First-principles data

Within r2SCAN+rVV10, K$_2$SeS$_5$ (#1) is found to have a hole effective mass at 17 degrees from the crystallographic c direction of 1.8 m₀, a hole effective mass at 19° from the a* axis of 3.5 m₀ and a m$_h$* (18° from b*) of 16 m₀.
FrNaF2 (P4/nmm) was studied in r2SCAN shifted to the HSE06 gap + spin-orbit coupling, where its zero-frequency electronic refractive index equals 1.52, its high-frequency dielectric constant ε$_∞$ equals 2.32, its n(589 nm) equals 1.54, its birefringence in the long-wavelength limit equals 0.008, its birefringence at 589 nm equals 0.008 and its V$_d$ equals 70.
Within r2SCAN+rVV10, Sr$_2$VS$_4$ (#11) is found to have a V 3d orbital occupancy per atom of 3.7, an occupied V 3d band center relative to the valence band maximum of -3.14 eV, a S 3p orbital occupancy per atom of 5.0 and an occupied S 3p band center relative to the valence band maximum of -3.24 eV.
MgRu$_2$Si$_2$ (#139) was studied in r2SCAN meta-GGA, where its abs. cross section per particle volume (small sphere in water, 400–700 nm) equals 19 μm²/μm³ and its abs. cross section per particle volume (small sphere in water, 700–1350 nm) equals 3.1 μm²/μm³.